Computed values

Task: estimate the Boltzmann equation in r2SCAN+U result for MoGaO$_{3}$ in P6$_{3}$/mmc (temperature: 300) (remark: without scattering by spins).
Answer: r2SCAN+U direction-averaged lattice thermal conductivity κ$_{L}$ at 300 K 51.5 W m⁻¹ K⁻¹, minimum over directions of the lattice thermal conductivity κ$_{l}$ at 300 K from Boltzmann transport using r2SCAN with a Hubbard U correction 43.96 W m⁻¹ K⁻¹ and κ$_{L}$,max/κ$_{L}$,min at 300 K from the r²SCAN+U phonon BTE 1.26

Task: estimate the Boltzmann equation in r2SCAN+U result for PtCuO$_{2}$ in Pmna (temperature: 300) (remark: without scattering by spins).
Answer: r2SCAN+U direction-averaged lattice thermal conductivity κ$_{L}$ at 300 K 51.6 W m⁻¹ K⁻¹, minimum over directions of the lattice thermal conductivity κ$_{l}$ at 300 K from Boltzmann transport using r2SCAN with a Hubbard U correction 41.61 W m⁻¹ K⁻¹ and κ$_{L}$,max/κ$_{L}$,min at 300 K from the r²SCAN+U phonon BTE 1.39

Task: estimate the Boltzmann equation in r2SCAN+U result for Al$_{2}$MnNiAg$_{4}$O$_{8}$ in P2/m (temperature: 300) (remark: without scattering by spins).
Answer: r2SCAN+U direction-averaged lattice thermal conductivity κ$_{L}$ at 300 K 25.9 W m⁻¹ K⁻¹, minimum over directions of the lattice thermal conductivity κ$_{l}$ at 300 K from Boltzmann transport using r2SCAN with a Hubbard U correction 21.28 W m⁻¹ K⁻¹ and κ$_{L}$,max/κ$_{L}$,min at 300 K from the r²SCAN+U phonon BTE 1.39

Q: What does Boltzmann equation in r2SCAN+U give for gadolinium titanium tantalate in Pna2$_{1}$ (temperature: 300) (remark: without scattering by spins)?
A: The r2SCAN+U direction-averaged lattice thermal conductivity κ$_{L}$ at 300 K is 5.65 W m⁻¹ K⁻¹, the minimum over directions of the lattice thermal conductivity κ$_{l}$ at 300 K from Boltzmann transport using r2SCAN with a Hubbard U correction is 4.38 W m⁻¹ K⁻¹ and the κ$_{L}$,max/κ$_{L}$,min at 300 K from the r²SCAN+U phonon BTE is 1.66.

Task: estimate the Boltzmann equation in r2SCAN+U result for CuBO$_{2}$ in I-42d (temperature: 300).
Answer: r2SCAN+U direction-averaged lattice thermal conductivity κ$_{L}$ at 300 K 10.0 W m⁻¹ K⁻¹, minimum over directions of the lattice thermal conductivity κ$_{l}$ at 300 K from Boltzmann transport using r2SCAN with a Hubbard U correction 9.79 W m⁻¹ K⁻¹, κ$_{L}$,max/κ$_{L}$,min at 300 K from the r²SCAN+U phonon BTE 1.05, mean fractional linewidth ⟨Γ/ω⟩ at T = 300 K from the r2SCAN+U phonon Boltzmann equation 2.65 % and relative contribution of phonon coherences to the lattice thermal conductivity at 300 K (BTE, r2SCAN+U) 5.22 %

Q: What does Boltzmann equation in r2SCAN+U give for W$_{2}$V$_{2}$BiTbO$_{12}$ in Pc (temperature: 300) (remark: without scattering by spins)?
A: The r2SCAN+U direction-averaged lattice thermal conductivity κ$_{L}$ at 300 K is 3.37 W m⁻¹ K⁻¹, the minimum over directions of the lattice thermal conductivity κ$_{l}$ at 300 K from Boltzmann transport using r2SCAN with a Hubbard U correction is 2.61 W m⁻¹ K⁻¹ and the κ$_{L}$,max/κ$_{L}$,min at 300 K from the r²SCAN+U phonon BTE is 1.64.

Q: What does Boltzmann equation in r2SCAN+U give for delafossite CuGaO2 in R-3m (temperature: 300)?
A: The r2SCAN+U direction-averaged lattice thermal conductivity κ$_{L}$ at 300 K is 27.1 W m⁻¹ K⁻¹, the minimum over directions of the lattice thermal conductivity κ$_{l}$ at 300 K from Boltzmann transport using r2SCAN with a Hubbard U correction is 22.48 W m⁻¹ K⁻¹, the κ$_{L}$,max/κ$_{L}$,min at 300 K from the r²SCAN+U phonon BTE is 1.61, the mean fractional linewidth ⟨Γ/ω⟩ at T = 300 K from the r2SCAN+U phonon Boltzmann equation is 1.83 % and the relative contribution of phonon coherences to the lattice thermal conductivity at 300 K (BTE, r2SCAN+U) is 0.57 %.

Q: What does Boltzmann equation in r2SCAN+U give for PbCuGe2O6 in No. 14 (temperature: 300) (remark: without scattering by spins)?
A: The r2SCAN+U direction-averaged lattice thermal conductivity κ$_{L}$ at 300 K is 1.88 W m⁻¹ K⁻¹, the minimum over directions of the lattice thermal conductivity κ$_{l}$ at 300 K from Boltzmann transport using r2SCAN with a Hubbard U correction is 1.42 W m⁻¹ K⁻¹ and the κ$_{L}$,max/κ$_{L}$,min at 300 K from the r²SCAN+U phonon BTE is 1.69.

Task: estimate the Boltzmann equation in r2SCAN+U result for FeSbO4 in I41md (temperature: 300) (remark: without scattering by spins).
Answer: r2SCAN+U direction-averaged lattice thermal conductivity κ$_{L}$ at 300 K 22.4 W m⁻¹ K⁻¹, minimum over directions of the lattice thermal conductivity κ$_{l}$ at 300 K from Boltzmann transport using r2SCAN with a Hubbard U correction 21.44 W m⁻¹ K⁻¹ and κ$_{L}$,max/κ$_{L}$,min at 300 K from the r²SCAN+U phonon BTE 1.13

Task: estimate the Boltzmann equation in r2SCAN+U result for AuCo$_{2}$CuO$_{4}$ in P-6m2 (temperature: 300).
Answer: r2SCAN+U direction-averaged lattice thermal conductivity κ$_{L}$ at 300 K 65.4 W m⁻¹ K⁻¹, minimum over directions of the lattice thermal conductivity κ$_{l}$ at 300 K from Boltzmann transport using r2SCAN with a Hubbard U correction 35.38 W m⁻¹ K⁻¹, κ$_{L}$,max/κ$_{L}$,min at 300 K from the r²SCAN+U phonon BTE 2.27, mean fractional linewidth ⟨Γ/ω⟩ at T = 300 K from the r2SCAN+U phonon Boltzmann equation 0.72 % and relative contribution of phonon coherences to the lattice thermal conductivity at 300 K (BTE, r2SCAN+U) 0.13 %

Task: estimate the Boltzmann equation in r2SCAN+U result for WAlO$_{4}$ in C2/m (temperature: 300).
Answer: r2SCAN+U direction-averaged lattice thermal conductivity κ$_{L}$ at 300 K 32.7 W m⁻¹ K⁻¹, minimum over directions of the lattice thermal conductivity κ$_{l}$ at 300 K from Boltzmann transport using r2SCAN with a Hubbard U correction 19.01 W m⁻¹ K⁻¹, κ$_{L}$,max/κ$_{L}$,min at 300 K from the r²SCAN+U phonon BTE 2.37, mean fractional linewidth ⟨Γ/ω⟩ at T = 300 K from the r2SCAN+U phonon Boltzmann equation 0.90 % and relative contribution of phonon coherences to the lattice thermal conductivity at 300 K (BTE, r2SCAN+U) 1.00 %

Task: estimate the Boltzmann equation in r2SCAN+U result for Ag2Mg2Fe(AsO4)3 in C2/c (temperature: 300) (remark: without scattering by spins).
Answer: r2SCAN+U direction-averaged lattice thermal conductivity κ$_{L}$ at 300 K 1.86 W m⁻¹ K⁻¹, minimum over directions of the lattice thermal conductivity κ$_{l}$ at 300 K from Boltzmann transport using r2SCAN with a Hubbard U correction 1.33 W m⁻¹ K⁻¹ and κ$_{L}$,max/κ$_{L}$,min at 300 K from the r²SCAN+U phonon BTE 1.68

Task: estimate the Boltzmann equation in r2SCAN+U result for NiMgO$_{2}$ in I4$_{1}$/amd (temperature: 300) (remark: without scattering by spins).
Answer: r2SCAN+U direction-averaged lattice thermal conductivity κ$_{L}$ at 300 K 36.6 W m⁻¹ K⁻¹, minimum over directions of the lattice thermal conductivity κ$_{l}$ at 300 K from Boltzmann transport using r2SCAN with a Hubbard U correction 34.96 W m⁻¹ K⁻¹ and κ$_{L}$,max/κ$_{L}$,min at 300 K from the r²SCAN+U phonon BTE 1.07

Q: What does Boltzmann equation in r2SCAN+U give for TiGe$_{2}$O$_{6}$ in P4$_{2}$/mnm (temperature: 300)?
A: The r2SCAN+U direction-averaged lattice thermal conductivity κ$_{L}$ at 300 K is 19.6 W m⁻¹ K⁻¹, the minimum over directions of the lattice thermal conductivity κ$_{l}$ at 300 K from Boltzmann transport using r2SCAN with a Hubbard U correction is 17.84 W m⁻¹ K⁻¹, the κ$_{L}$,max/κ$_{L}$,min at 300 K from the r²SCAN+U phonon BTE is 1.29, the mean fractional linewidth ⟨Γ/ω⟩ at T = 300 K from the r2SCAN+U phonon Boltzmann equation is 1.49 % and the relative contribution of phonon coherences to the lattice thermal conductivity at 300 K (BTE, r2SCAN+U) is 3.59 %.

Q: What does Boltzmann equation in r2SCAN+U give for Ti$_{4}$Gd$_{3}$SbO$_{14}$ in P2$_{1}$ (temperature: 300) (remark: without scattering by spins)?
A: The r2SCAN+U direction-averaged lattice thermal conductivity κ$_{L}$ at 300 K is 2.59 W m⁻¹ K⁻¹, the minimum over directions of the lattice thermal conductivity κ$_{l}$ at 300 K from Boltzmann transport using r2SCAN with a Hubbard U correction is 2.08 W m⁻¹ K⁻¹ and the κ$_{L}$,max/κ$_{L}$,min at 300 K from the r²SCAN+U phonon BTE is 1.61.

Q: What does Boltzmann equation in r2SCAN+U give for Rh$_{2}$CuAgO$_{4}$ in P-6m2 (temperature: 300)?
A: The r2SCAN+U direction-averaged lattice thermal conductivity κ$_{L}$ at 300 K is 55.4 W m⁻¹ K⁻¹, the minimum over directions of the lattice thermal conductivity κ$_{l}$ at 300 K from Boltzmann transport using r2SCAN with a Hubbard U correction is 36.57 W m⁻¹ K⁻¹, the κ$_{L}$,max/κ$_{L}$,min at 300 K from the r²SCAN+U phonon BTE is 1.77, the mean fractional linewidth ⟨Γ/ω⟩ at T = 300 K from the r2SCAN+U phonon Boltzmann equation is 0.59 % and the relative contribution of phonon coherences to the lattice thermal conductivity at 300 K (BTE, r2SCAN+U) is 0.14 %.

Q: What does Boltzmann equation in r2SCAN+U give for Ta$_{3}$ZnCu$_{4}$O$_{12}$ in R3 (temperature: 300) (remark: without scattering by spins)?
A: The r2SCAN+U direction-averaged lattice thermal conductivity κ$_{L}$ at 300 K is 2.57 W m⁻¹ K⁻¹, the minimum over directions of the lattice thermal conductivity κ$_{l}$ at 300 K from Boltzmann transport using r2SCAN with a Hubbard U correction is 2.44 W m⁻¹ K⁻¹ and the κ$_{L}$,max/κ$_{L}$,min at 300 K from the r²SCAN+U phonon BTE is 1.15.

Q: What does Boltzmann equation in r2SCAN+U give for FeAlB$_{2}$O$_{6}$ in R-3 (temperature: 300) (remark: without scattering by spins)?
A: The r2SCAN+U direction-averaged lattice thermal conductivity κ$_{L}$ at 300 K is 21.0 W m⁻¹ K⁻¹, the minimum over directions of the lattice thermal conductivity κ$_{l}$ at 300 K from Boltzmann transport using r2SCAN with a Hubbard U correction is 18.93 W m⁻¹ K⁻¹ and the κ$_{L}$,max/κ$_{L}$,min at 300 K from the r²SCAN+U phonon BTE is 1.17.

Task: estimate the Boltzmann equation in r2SCAN+U result for VZnCuO$_{4}$ in R3 (temperature: 300).
Answer: r2SCAN+U direction-averaged lattice thermal conductivity κ$_{L}$ at 300 K 1.02 W m⁻¹ K⁻¹, minimum over directions of the lattice thermal conductivity κ$_{l}$ at 300 K from Boltzmann transport using r2SCAN with a Hubbard U correction 0.90 W m⁻¹ K⁻¹, κ$_{L}$,max/κ$_{L}$,min at 300 K from the r²SCAN+U phonon BTE 1.40, mean fractional linewidth ⟨Γ/ω⟩ at T = 300 K from the r2SCAN+U phonon Boltzmann equation 5.66 % and relative contribution of phonon coherences to the lattice thermal conductivity at 300 K (BTE, r2SCAN+U) 40.05 %

Q: What does Boltzmann equation in r2SCAN+U give for Mg4VO5 in R-3m (temperature: 300) (remark: without scattering by spins)?
A: The r2SCAN+U direction-averaged lattice thermal conductivity κ$_{L}$ at 300 K is 23.8 W m⁻¹ K⁻¹.

Task: estimate the Boltzmann equation in r2SCAN+U result for Cr$_{2}$PtNiO$_{6}$ in R3 (temperature: 300) (remark: without scattering by spins).
Answer: r2SCAN+U direction-averaged lattice thermal conductivity κ$_{L}$ at 300 K 28.9 W m⁻¹ K⁻¹, minimum over directions of the lattice thermal conductivity κ$_{l}$ at 300 K from Boltzmann transport using r2SCAN with a Hubbard U correction 28.91 W m⁻¹ K⁻¹ and κ$_{L}$,max/κ$_{L}$,min at 300 K from the r²SCAN+U phonon BTE 1.00

Q: What does Boltzmann equation in r2SCAN+U give for MoTaO$_{4}$ in I4$_{1}$md (temperature: 300) (remark: without scattering by spins)?
A: The r2SCAN+U direction-averaged lattice thermal conductivity κ$_{L}$ at 300 K is 15.82 W m⁻¹ K⁻¹, the minimum over directions of the lattice thermal conductivity κ$_{l}$ at 300 K from Boltzmann transport using r2SCAN with a Hubbard U correction is 14.33 W m⁻¹ K⁻¹ and the κ$_{L}$,max/κ$_{L}$,min at 300 K from the r²SCAN+U phonon BTE is 1.31.

Q: What does Boltzmann equation in r2SCAN+U give for MnZn$_{4}$O$_{5}$ in I-4m2 (temperature: 300) (remark: without scattering by spins)?
A: The r2SCAN+U direction-averaged lattice thermal conductivity κ$_{L}$ at 300 K is 29.5 W m⁻¹ K⁻¹, the minimum over directions of the lattice thermal conductivity κ$_{l}$ at 300 K from Boltzmann transport using r2SCAN with a Hubbard U correction is 25.04 W m⁻¹ K⁻¹ and the κ$_{L}$,max/κ$_{L}$,min at 300 K from the r²SCAN+U phonon BTE is 1.27.

Q: What does Boltzmann equation in r2SCAN+U give for Ta$_{7}$Cu$_{3}$O$_{19}$ in P-1 (temperature: 300)?
A: The r2SCAN+U direction-averaged lattice thermal conductivity κ$_{L}$ at 300 K is 2.51 W m⁻¹ K⁻¹, the minimum over directions of the lattice thermal conductivity κ$_{l}$ at 300 K from Boltzmann transport using r2SCAN with a Hubbard U correction is 2.17 W m⁻¹ K⁻¹, the κ$_{L}$,max/κ$_{L}$,min at 300 K from the r²SCAN+U phonon BTE is 1.30, the average frequency-normalised phonon broadening at 300 K at the r2SCAN+U level is 4.0 % and the relative contribution of phonon coherences to the lattice thermal conductivity at 300 K (BTE, r2SCAN+U) is 32.00 %.

Task: estimate the Boltzmann equation in r2SCAN+U result for NiMg$_{4}$O$_{5}$ in R-3m (temperature: 300) (remark: without scattering by spins).
Answer: r2SCAN+U direction-averaged lattice thermal conductivity κ$_{L}$ at 300 K 19.6 W m⁻¹ K⁻¹